Computed values

Task: estimate the LAK with a full core hole on r2SCAN geometries result for an O atom (neighbours Ga at 1.83 Å (which has 4 O), Zn at 1.94 Å (5 O), Zn at 2.05 Å (6 O), In at 2.61 Å (6 O)) in non-crystalline InGaZnO₄ (defect-free, melt-quenched sample 7, broadened by 1 eV, energy scale aligned to the experimental peak of ZnO) (remark: such values missed their lab check; a learned potential made the glass).
Answer: O K-edge absorption onset at a cross section of 0.25 Mb 531.83 eV, normalized first moment of the O K-edge XAS spectrum over 528–548 eV 538.60 eV, energy of the 1st of 4 peaks in the oxygen K-edge X-ray absorption spectrum 535.2 eV, O K-edge photoabsorption peak location (no. 2 of 4) 536.6 eV, energy position of peak 3 of 4 in the O K-edge absorption spectrum 538.6 eV and oxygen K-edge absorption peak energy (4th of 4 peaks) 545.7 eV